According to CCSD(T)//ωB97X-D3(BJ), the GeH$_{2}$GeH + H⁻ channel of DEA to gaseous Ge$_{2}$H$_{4}$ (parent molecule: digermene) (remark: not checked against measurements) has a thermochemical threshold at 0 K of 2.26 eV.